{"formula": "Si(100)-(2×1) with every dimer capped by one NH2 and one H, the NH2 groups aligned on one side of the row", "case": "O atom (bonded to 2 Si of the surface) of reacted N2O (split into N2 (with no bond to the surface) and O (on Si)), 0.85 nm⁻² coverage", "xc": "r2SCAN ΔSCF on r2SCAN+rVV10 geometries", "remark": "other products may be lower", "EB(O 1s) (adsorbate-free surface E_vac = 0, calibrated to one experimental line) [eV]": 535.39}
{"formula": "amorphous Al2O3 between TiN(001) electrodes", "case": "O atom (bonded to 3 Al at 1.77 to 1.88 Å; 2.4 Å from the defect's centre; 3.7 Å into the amorphous Al2O3 from the electrode's outer plane) at an O vacancy (2.2 Å into the amorphous Al2O3 from the electrode's outer plane) in a stack", "xc": "LAK ΔSCF on r2SCAN geometries", "remark": "atoms' shifts narrowly missed their lab check; one small model of the interface; the stack has a lower, rebuilt form; the oxide's binding energies are probably too high", "O 1s CEBE (zero at EF, scale calibrated to one measured line) [eV]": 532.77}
{"formula": "Mo(110) with half a monolayer of O adsorbed at three-fold hollows in a (2×1) pattern", "case": "surface O atom (bonded to 3 Mo, and to Hf of the adsorbate; 0.3 Å above the adsorbate-free surface's top heavy atom) beside reacted Hf(MeCp)2Me(OMe) (split into C13H17HfO (on Mo and O) and CH3 (on Mo)), 0.55 nm⁻² coverage", "xc": "PBEsol ΔSCF on r2SCAN+rVV10 geometries", "remark": "its lab check passed, but had no case like this; other products may be lower", "BE(O 1s) relative to the Fermi edge with single-line experimental calibration [eV]": 531.04}
{"formula": "hydroxylated anatase TiO2(001), with 4.7 terminal OH per nm²", "case": "O atom (in Br2HOTi; bonded to H and Ti, and to Ti of the surface) of the adsorbed product of the step O-TiBr3* + H2O → O-TiBr2(OH)* + HBr (earlier: TiBr4 binds at O-H and loses Br as HBr), coverage 0.78 per nm²", "xc": "HSE06 ΔSCF on r2SCAN+rVV10 geometries", "remark": "its lab check passed, but had no case like this; the real surface's full reconstruction is left out; the product may have lower forms", "EB(O 1s) (adsorbate-free surface E_vac = 0, calibrated to one experimental line) [eV]": 537.39, "EB(O 1s) − EB(substrate O 1s) [eV]": 1.63}
{"formula": "OH-terminated amorphous Ta2O5 (4.7 OH nm⁻²)", "case": "surface O atom (bonded to 2 Ta, and to Hf of the adsorbate; 1.7 Å below the adsorbate-free surface's top heavy atom) beside the adsorbed product of the step O-Hf(NEtMe)3* + H2O → O-Hf(NEtMe)2(OH)* + HNEtMe (earlier: Hf(NEtMe)4 binds at O-H and loses NEtMe as HNEtMe), 0.79 nm⁻² coverage", "xc": "HSE06 ΔSCF on r2SCAN+rVV10 geometries", "remark": "its lab check passed, but had no case like this; one small patch, and a learned potential made the glass; the surface is metastable, as it has a lower form; the product may have lower forms", "EB(O 1s) (adsorbate-free surface E_vac = 0, calibrated to one experimental line) [eV]": 535.19, "EB(O 1s) − EB(substrate O 1s) [eV]": -0.13}
{"formula": "hydroxylated monoclinic HfO2(-111), with 2.3 terminal OH and 2.3 bridging OH per nm²", "case": "O atom (bonded to C and Hf, and to Hf of the surface; one of 2 alike) of intact adsorbed Hf(OiPr)4, coverage 0.57 per nm²", "xc": "HSE06 ΔSCF on r2SCAN+rVV10 geometries", "remark": "its lab check passed, but had no case like this", "EB(O 1s) (adsorbate-free surface E_vac = 0, calibrated to one experimental line) [eV]": 536.24, "EB(O 1s) − EB(substrate O 1s) [eV]": 1.05}
{"formula": "bare wurtzite ZnO(10-10) surface", "case": "surface O atom (bonded to H and 3 Zn; level with the adsorbate-free surface's top heavy atom) beside the adsorbed product of the step MeOH → OMe* + H* (MeOH dissociates at a bond to H), 0.75 nm⁻² coverage", "xc": "PBEsol ΔSCF on r2SCAN+rVV10 geometries", "remark": "the product may have lower forms", "EB(O 1s) (adsorbate-free surface E_vac = 0, calibrated to one experimental line) [eV]": 537.50, "EB(O 1s) − EB(substrate O 1s) [eV]": 1.89}
{"formula": "monoclinic ZrO2(010) between TiN(001) electrodes", "case": "O atom (bonded to 1 Al at 1.89 Å, 3 Zr at 2.19 to 2.38 Å and 1 Ti at 2.23 Å; bonded to the added Al; 2.2 Å into the monoclinic ZrO2(010) from the electrode's outer plane) at Al on N's site (2.4 Å into the monoclinic ZrO2(010) from the electrode's outer plane) in a stack", "xc": "PBEsol ΔSCF on r2SCAN geometries", "remark": "atoms' shifts narrowly missed their lab check; one small model of the interface; the stack has a lower, rebuilt form; includes a wider rearrangement of the stack; atoms move off their sites; the stack's own moments are left out; the oxide's binding energies are probably too high", "O 1s CEBE (zero at EF, scale calibrated to one measured line) [eV]": 531.85}
{"formula": "α-cristobalite SiO2 (101) with a trimethylsiloxy grafting density of 2.4 nm⁻² and a surface OH density of 2.4 nm⁻²", "case": "O atom (in O2S; bonded to S, and to Si of the surface) of reacted SO2 (turned into CH3O2S (with CH3 from the slab, on Si)), 0.61 nm⁻² coverage", "xc": "r2SCAN ΔSCF on r2SCAN+rVV10 geometries", "remark": "its lab check passed, but had no case like this; one of several forms of this termination; other products may be lower", "EB(O 1s) (adsorbate-free surface E_vac = 0, calibrated to one experimental line) [eV]": 537.03, "EB(O 1s) − EB(substrate O 1s) [eV]": -0.24, "initial-state term of ΔEB(O 1s) relative to the substrate line [eV]": 0.18, "final-state (screening) contribution to the O 1s binding energy shift from the substrate line [eV]": -0.42}
{"formula": "hydroxylated hexagonal La2O3(0001) (10.0 OH/nm²)", "case": "surface O atom (bonded to 3 La, and to Al of the adsorbate; 0.3 Å below the adsorbate-free surface's top heavy atom) beside the adsorbed product of the step O-AlMeCl* + H2O → O-AlCl(OH)* + CH4 (earlier: AlMe2Cl monomer binds at O-H and loses Me as CH4), 0.83 nm⁻² coverage", "xc": "PBEsol ΔSCF on r2SCAN+rVV10 geometries", "remark": "its lab check passed, but had no case like this; one of several forms of this termination; the surface is metastable, as it has a lower form; the product may have lower forms; a little less sure, as it converged slowly", "EB(O 1s) (adsorbate-free surface E_vac = 0, calibrated to one experimental line) [eV]": 532.98}
{"formula": "amorphous Al2O3 surface with F at an areal density of 7.2 atoms/nm²", "case": "O atom (bonded to C; one of 5 alike) of intact adsorbed W(CO)6, 0.90 nm⁻² coverage", "xc": "PBEsol ΔSCF on r2SCAN+rVV10 geometries", "remark": "its lab check passed, but had no case like this; one small patch, and a learned potential made the glass; the surface is metastable, as it has a lower form", "EB(O 1s) (adsorbate-free surface E_vac = 0, calibrated to one experimental line) [eV]": 540.04, "EB(O 1s) − EB(substrate O 1s) [eV]": 2.30}
{"formula": "hydroxylated monoclinic ZrO2(-111) surface (4.5 bridging OH/nm²)", "case": "O atom (in C3H9NOZr; bonded to H and Zr, and to Zr of the surface) of the adsorbed product of the step (O)2Zr(NEtMe)2* + H2O → (O)2Zr(NEtMe)(OH)* + HNEtMe (earlier: Zr(NEtMe)4 binds at O-H and loses NEtMe as HNEtMe, then the grafted group loses NEtMe as HNEtMe to another O-H), 0.75 nm⁻² coverage", "xc": "HSE06 ΔSCF on r2SCAN+rVV10 geometries", "remark": "its lab check passed, but had no case like this; the product may have lower forms", "EB(O 1s) (adsorbate-free surface E_vac = 0, calibrated to one experimental line) [eV]": 535.94, "EB(O 1s) − EB(substrate O 1s) [eV]": 1.31}
{"formula": "surface-hydroxylated bixbyite-structured In2O3(111) bearing 3.4 bridge-bonded OH per nm²", "case": "surface O atom (bonded to In, and to Si of the adsorbate; 0.6 Å above the adsorbate-free surface's top heavy atom) beside the adsorbed product of the step O-H* + SiH2(NEt2)2 → O-SiH2(NEt2)* + HNEt2, 0.56 nm⁻² coverage", "xc": "PBEsol ΔSCF on r2SCAN+rVV10 geometries", "remark": "its lab check passed, but had no case like this; the product may have lower forms", "EB(O 1s) (adsorbate-free surface E_vac = 0, calibrated to one experimental line) [eV]": 534.68, "EB(O 1s) − EB(substrate O 1s) [eV]": 0.62}
{"formula": "OH-terminated amorphous InGaZnO4 (6.9 OH nm⁻²)", "case": "surface O atom (bonded to Ga, and to Ti of the adsorbate; 0.5 Å below the adsorbate-free surface's top heavy atom) beside the adsorbed product of the step O-Ti(OiPr)3* + H2O → O-Ti(OH)(OiPr)2* + iPrOH (earlier: Ti(OiPr)4 binds at O-H and loses OiPr as iPrOH), 0.86 nm⁻² coverage", "xc": "HSE06 ΔSCF on r2SCAN+rVV10 geometries", "remark": "its lab check passed, but had no case like this; one small patch, and a learned potential made the glass; the surface is metastable, as it has a lower form; the product may have lower forms", "EB(O 1s) (adsorbate-free surface E_vac = 0, calibrated to one experimental line) [eV]": 535.19, "EB(O 1s) − EB(substrate O 1s) [eV]": 0.65}
{"formula": "bare (010) β-Ga2O3", "case": "O atom (bonded to H and C, and to Ga of the surface; donating an H bond to O) of intact adsorbed EtOH, 0.73 nm⁻² coverage", "xc": "r2SCAN ΔSCF on r2SCAN+rVV10 geometries", "remark": "its lab check passed, but had no case like this; the surface is metastable, as it has a lower form", "EB(O 1s) (adsorbate-free surface E_vac = 0, calibrated to one experimental line) [eV]": 538.75, "EB(O 1s) − EB(substrate O 1s) [eV]": 2.41, "initial-state term of ΔEB(O 1s) relative to the substrate line [eV]": 1.50, "final-state (screening) contribution to the O 1s binding energy shift from the substrate line [eV]": 0.91}
{"formula": "Si0.5Ge0.5(100)-(2×1), with one Cl on each dimer atom", "case": "O atom (in OH; bonded to H, and to Si of the surface) of reacted H2O2 (split into 2 × OH (on Si)), coverage 0.82 per nm²", "xc": "PBEsol ΔSCF on r2SCAN+rVV10 geometries", "remark": "one random arrangement of the alloy; other products may be lower", "EB(O 1s) (adsorbate-free surface E_vac = 0, calibrated to one experimental line) [eV]": 537.83}
{"formula": "amorphous Si2N2O with 1.7 NH2, 3.4 OH and 3.4 NH per nm²", "case": "surface O atom (bonded to H and Si, and to Al of the adsorbate; donating an H bond to N; 0.9 Å below the adsorbate-free surface's top heavy atom) beside intact adsorbed AlMe3, coverage 0.85 per nm²", "xc": "HSE06 ΔSCF on r2SCAN+rVV10 geometries", "remark": "its lab check passed, but had no case like this; one small patch, and a learned potential made the glass; the surface is metastable, as it has a lower form", "EB(O 1s) (adsorbate-free surface E_vac = 0, calibrated to one experimental line) [eV]": 537.70, "EB(O 1s) − EB(substrate O 1s) [eV]": 1.38}
{"formula": "Ti3AlC–monoclinic HfO2–Ti3AlC junction with all three layers (001)-oriented", "case": "O atom (bonded to 3 Hf at 1.98 to 2.13 Å; 3.4 Å from the defect's centre; 4.3 Å into the monoclinic HfO2(001) from the electrode's outer plane) at Nb on Hf's site (2.2 Å into the monoclinic HfO2(001) from the electrode's outer plane) in a stack", "xc": "r2SCAN ΔSCF", "remark": "atoms' shifts narrowly missed their lab check; one small model of the interface; the stack's own moments are left out; the oxide's binding energies are probably too high", "O 1s CEBE (zero at EF, scale calibrated to one measured line) [eV]": 531.13}
{"formula": "clean (100) surface of MgO", "case": "surface O atom (bonded to 5 Mg, and to W of the adsorbate; 0.3 Å above the adsorbate-free surface's top heavy atom) beside the adsorbed product of the step WF6 → WF5* + F*, 0.71 nm⁻² coverage", "xc": "r2SCAN ΔSCF on r2SCAN+rVV10 geometries", "remark": "its lab check passed, but had no case like this; the product may have lower forms", "EB(O 1s) (adsorbate-free surface E_vac = 0, calibrated to one experimental line) [eV]": 534.32, "EB(O 1s) − EB(substrate O 1s) [eV]": 0.45, "initial-state term of ΔEB(O 1s) relative to the substrate line [eV]": 0.74, "final-state (screening) contribution to the O 1s binding energy shift from the substrate line [eV]": -0.29}
{"formula": "bare bixbyite Y2O3(111)", "case": "O atom (in C5H7O2; bonded to C, and to 2 Y of the surface) of reacted acetylacetone (enol) (split into C5H7O2 (on Y) and H (on O)), coverage 0.52 per nm²", "xc": "HSE06 ΔSCF on r2SCAN+rVV10 geometries", "remark": "its lab check passed, but had no case like this; other products may be lower", "EB(O 1s) (adsorbate-free surface E_vac = 0, calibrated to one experimental line) [eV]": 536.54, "EB(O 1s) − EB(substrate O 1s) [eV]": 2.79}
{"formula": "uncovered (100) face of copper", "case": "O atom (bonded to H and C, and to Cu of the surface; donating an H bond to O) of intact adsorbed hexafluoroacetylacetone (enol), 0.99 nm⁻² coverage", "xc": "PBEsol ΔSCF on r2SCAN+rVV10 geometries", "remark": "its lab check passed, but had no case like this", "BE(O 1s) relative to the Fermi edge with single-line experimental calibration [eV]": 532.49}
{"formula": "0.25 ML O(fcc)/Ir(111)-(2×2)", "case": "O atom (bonded to S) of intact adsorbed SOCl2, 0.98 nm⁻² coverage", "xc": "PBEsol ΔSCF on r2SCAN+rVV10 geometries", "remark": "at best metastable, as a reacted form is lower", "BE(O 1s) relative to the Fermi edge with single-line experimental calibration [eV]": 530.84}
{"formula": "W(001)/Hf0.5Zr0.5O2 (orthorhombic)/W(001) + 6.0 O/nm²", "case": "O atom (bonded to 3 W at 2.08 to 2.29 Å and 1 Zr at 2.22 Å; 1.4 Å from the defect's centre; 0.3 Å outside the electrode's outer plane that the polarization points towards) at a W vacancy (in the electrode's outer plane that the polarization points towards) in a stack", "xc": "r2SCAN ΔSCF", "remark": "atoms' shifts narrowly missed their lab check; one small model of the interface; the stack has a lower, rebuilt form; includes a wider rearrangement of the stack; atoms move off their sites; the oxide's binding energies are probably too high", "O 1s CEBE (zero at EF, scale calibrated to one measured line) [eV]": 530.37}
{"formula": "bare Pd(111)", "case": "O atom (bonded to H and C, and to Pd of the surface) of intact adsorbed MeOH, coverage 0.95 per nm²", "xc": "RPBE ΔSCF on r2SCAN+rVV10 geometries", "BE(O 1s) relative to the Fermi edge with single-line experimental calibration [eV]": 532.59}
{"formula": "W(110) with half a monolayer of O adsorbed at three-fold hollows in a (2×1) pattern", "case": "O atom (bonded to 3 W of the surface) of reacted HCOOH (split into CH2O (on W) and O (on W)), 0.88 nm⁻² coverage", "xc": "PBEsol ΔSCF on r2SCAN+rVV10 geometries", "remark": "its lab check passed, but had no case like this; other products may be lower", "BE(O 1s) relative to the Fermi edge with single-line experimental calibration [eV]": 530.59}
{"formula": "amorphous HfO2 capacitor with TaN(001) electrodes and 4.8 excess O atoms per nm²", "case": "added O atom (bonded to 1 Ta at 2.02 Å and 2 Hf at 2.12 Å; 1.9 Å into the amorphous HfO2 from the electrode's outer plane) at interstitial O (1.9 Å into the amorphous HfO2 from the electrode's outer plane) in a stack", "xc": "PBEsol ΔSCF on r2SCAN geometries", "remark": "atoms' shifts narrowly missed their lab check; one small model of the interface; the stack has a lower, rebuilt form; includes a wider rearrangement of the stack; the oxide's binding energies are probably too high", "O 1s CEBE (zero at EF, scale calibrated to one measured line) [eV]": 530.23}
{"formula": "uncovered (0001) face of ruthenium", "case": "O atom (bonded to C and Hf, and to Ru of the surface; one of 3 alike) of intact adsorbed Hf(OEt)4, 0.63 nm⁻² coverage", "xc": "r2SCAN ΔSCF on r2SCAN+rVV10 geometries", "remark": "its lab check passed, but had no case like this", "BE(O 1s) relative to the Fermi edge with single-line experimental calibration [eV]": 530.98}
{"formula": "clean (110) surface of GaAs", "case": "O atom (bonded to Ga and As of the surface) of adsorbed atomic O, 0.74 nm⁻² coverage", "xc": "PBEsol ΔSCF on r2SCAN+rVV10 geometries", "remark": "its lab check passed, but had no case like this; a bond of the surface opens", "EB(O 1s) (adsorbate-free surface E_vac = 0, calibrated to one experimental line) [eV]": 534.92}